Simulation summary

formula, system, functional, remark, result
pair of neutral Ar and Rh atoms in vacuum, lowest unrestricted SCF solution located, scalar-relativistic r²SCAN, -, ⟨S²⟩ at 1.2 Å 0.75; ⟨S²⟩ at 1.3 Å 0.76; ⟨S²⟩ at 1.4 Å 0.76; ⟨S²⟩ at 1.5 Å 0.76; ⟨S²⟩ at 1.6 Å 0.76; ⟨S²⟩ at 1.8 Å 0.76
ring-opening step cyclo[C(CH₃)(NCH₃)N(CH₃)Si]* -> SiC(CH₃)(NCH₃)₂* on the Ir(111) surface, -, RPBE//rev-vdW-DF2, not checked against measurements, "reaction energy E_rxn, non-interacting separate adsorbates 2.39 eV"